First-principles data

* Ca2SbBr (space group R-3m): r²SCAN+rVV10 E_form -1.60 eV/atom